With DFT-r2SCAN, we obtain for monoclinic CaSb7Te6 (space group Pm) (near configuration) a shortest distance between the two Ca atoms of 4.312 Å.